DFT results

ring-opening step cyclo[CCCHCHCH]* → CHCHCHCC* on the Al-terminated Al3Ta(110) surface by RPBE//rev-vdW-DF2 → intrinsic activation energy of the surface step, from the adsorbed reactant 1.48 eV
SiH3F* dissociation to SiH3* + F* on the CoSi(100) surface exposing both Co and Si by r2SCAN+rVV10//rev-vdW-DF2 (remark: the same calculation in rev-vdW-DF2 missed its lab check; the saddle has no imaginary mode on a rigid slab; it probably has a faster way to split; the slab's lower magnetic state isn't used) → intrinsic activation energy of the surface step, from the adsorbed reactant 0.26 eV, ETS − E(gas-phase reactant) -1.11 eV
reaction Al(Me-amd)(CH3)2* → Al(Me-amd)(CH3)* + CH3* on Ni(111), Me-amd: N,N'-dimethylacetamidinate by r2SCAN+rVV10//rev-vdW-DF2 (remark: the same calculation in rev-vdW-DF2 missed its lab check) → intrinsic activation energy of the surface step, from the adsorbed reactant 0.01 eV, ETS − E(gas-phase reactant) -2.10 eV
reaction Ti(CH3CH(CH3)O)4* → Ti(CH3CH(CH3)O)3(CH3C(CH3)O)* + H* on Si-terminated C54-TiSi2(111) by RPBE//rev-vdW-DF2 (remark: DFT didn't follow the whole path; the reactant is unbound in this method, so this means little) → intrinsic activation energy of the surface step, from the adsorbed reactant 1.40 eV
SiClF3_ad → SiClF2_ad + F_ad on PtSi (011) (Si-terminated, axes b < a < c) by RPBE//rev-vdW-DF2 (remark: the reactant is unbound in this method, so this means little) → intrinsic activation energy of the surface step, from the adsorbed reactant 1.06 eV
the reaction CHC* → C2* + H* on Mo(110) by r2SCAN+rVV10//rev-vdW-DF2 (remark: the same calculation in rev-vdW-DF2 missed its lab check) → intrinsic activation energy of the surface step, from the adsorbed reactant 1.02 eV
reaction hfac* → CHC(CF3)O* + CF3CO* on Ru(0001), hfac: hexafluoroacetylacetonate by optB88-vdW//rev-vdW-DF2 (remark: the same calculation in rev-vdW-DF2 missed its lab check) → intrinsic activation energy of the surface step, from the adsorbed reactant 0.74 eV
surface reaction Ir(CH2CCH2)(CO)3_ads → Ir(CO)3_ads + CH2CCH2_ads over Ir(111) by r2SCAN+rVV10//rev-vdW-DF2 (remark: the same calculation in rev-vdW-DF2 missed its lab check; a lower path, on which other bonds change too, may exist) → intrinsic activation energy of the surface step, from the adsorbed reactant 0.96 eV
NHN(ads) → N2(ads) + H(ads) on the Rh(111) surface by rev-vdW-DF2 (remark: this method missed its lab check; the saddle is mainly another motion than the bond's breaking) → intrinsic activation energy of the surface step, from the adsorbed reactant 0.67 eV
surface reaction SiCl3N(CH3)2_ads → N(CH3)2_ads + SiCl3_ads at the Ni/Si-terminated (111) surface of NiSi by rev-vdW-DF2 (remark: this method missed its lab check; only an estimate, as no saddle converged; further bonds break past the saddle) → intrinsic activation energy of the surface step, from the adsorbed reactant 0.90 eV, ETS − E(gas-phase reactant) 0.18 eV
dissociation of Al(CH3)2Cl* into Al(CH3)2* and Cl* on the Al-terminated θ-CuAl2(001) surface precovered with 21.9 Cu atoms/nm², slab cell with a surface area of 1.46 nm² by rev-vdW-DF2 (remark: this method missed its lab check on clean surfaces' barriers; the surface itself rearranges; the layer rearranges into a lower form than its reference; an adsorbed state may be short-lived; it may split as it lands; the layer has a lower arrangement that the search missed; the barrier may be too high, as the path starts above the reactants' lowest state; counts from the reactant's rearranged layer; the top may be too high, as its layer is in a higher form than the reactant's; the layer is metastable) → intrinsic activation energy of the surface step, from the adsorbed reactant 0.79 eV
splitting of surface-bound MoCl into adsorbed molybdenum and chlorine atoms on Si-terminated tetragonal MoSi2(112) by r2SCAN+rVV10//rev-vdW-DF2 (remark: the same calculation in rev-vdW-DF2 missed its lab check) → intrinsic activation energy of the surface step, from the adsorbed reactant 1.17 eV
fragmentation Ta(CH3O)2N(a) → Ta(CH3O)N(a) + CH3O(a) on (10-11)-oriented ε-TaN with nitrogen termination by optB88-vdW//rev-vdW-DF2 (remark: the same calculation in rev-vdW-DF2 missed its lab check; an earlier saddle may be higher) → intrinsic activation energy of the surface step, from the adsorbed reactant 0.96 eV
cleavage of hydrogen from surface-bound CH2NHC, with CH2NC and H both staying adsorbed, on CoSi2(111) terminated by silicon by rev-vdW-DF2 (remark: this method missed its lab check) → intrinsic activation energy of the surface step, from the adsorbed reactant 1.35 eV
surface step CH3CHCHC(ads) → CH2CHCHC(ads) + H(ads) on CsCl-structured RuSi(110) with mixed Ru/Si termination by r2SCAN+rVV10//rev-vdW-DF2 (remark: the same calculation in rev-vdW-DF2 missed its lab check) → intrinsic activation energy of the surface step, from the adsorbed reactant 1.11 eV
reaction Ni(dmap)2* → Ni(CH3N(CH3)CHCH(CH3)O)(dmap)* + H* on Si-terminated NiSi2(111), dmap: 1-dimethylamino-2-propoxide by rev-vdW-DF2 (remark: this method missed its lab check) → intrinsic activation energy of the surface step, from the adsorbed reactant 2.01 eV, ETS − E(gas-phase reactant) 0.51 eV
HCO* dissociation to CO* + H* on the NiAl(110) surface exposing both Al and Ni by r2SCAN+rVV10//rev-vdW-DF2 (remark: the same calculation in rev-vdW-DF2 missed its lab check) → intrinsic activation energy of the surface step, from the adsorbed reactant 0.94 eV
CCHCHC* dissociation into CHCHC* and C* on the Al-terminated γ-TiAl(110) surface by RPBE//rev-vdW-DF2 → intrinsic activation energy of the surface step, from the adsorbed reactant 1.52 eV
surface reaction Ti(cyclo[CCHCHCHCHCH])(ads) → Ti(ads) + cyclo[CCHCHCHCHCH](ads) on Al3Ti(110) (Al termination) by optB88-vdW//rev-vdW-DF2 (remark: the same calculation in rev-vdW-DF2 missed its lab check; the saddle has no imaginary mode on a rigid slab; the program warned about an electronic state) → intrinsic activation energy of the surface step, from the adsorbed reactant 1.84 eV
H-elimination step cyclo[C(CH2CH3)CH2CH2CH2CH]* → cyclo[C(CH2CH3)CH2CH2CHCH]* + H* on an Co(0001) slab by r2SCAN+rVV10//rev-vdW-DF2 (remark: the same calculation in rev-vdW-DF2 missed its lab check) → intrinsic activation energy of the surface step, from the adsorbed reactant 0.50 eV, ETS − E(gas-phase reactant) -0.81 eV
TiBr3* dissociation to TiBr2* + Br* on the TiN(100) surface exposing both N and Ti by RPBE//rev-vdW-DF2 → intrinsic activation energy of the surface step, from the adsorbed reactant 0.72 eV
decomposition of the PO adsorbate to O and P adatoms on silicon-terminated NbSi2(10-12) by rev-vdW-DF2 (remark: this method missed its lab check) → intrinsic activation energy of the surface step, from the adsorbed reactant 0.15 eV
reaction Co(tmeda)Cl2* → CoCl2* + tmeda* on Al/Co-terminated CoAl(110), tmeda: tetramethylethylenediamine by r2SCAN+rVV10//rev-vdW-DF2 (remark: the same calculation in rev-vdW-DF2 missed its lab check; the energy of spin polarization is rev-vdW-DF2's; may be off by tenths of an eV, from the treatment of spin; may be too high, as its change with spin is borrowed; only an estimate, as no saddle converged; the slab's lower magnetic state isn't used) → intrinsic activation energy of the surface step, from the adsorbed reactant 0.88 eV
HCO* dissociation to CH* + O* on the IrAl(110) surface exposing both Al and Ir by RPBE//rev-vdW-DF2 → intrinsic activation energy of the surface step, from the adsorbed reactant 1.28 eV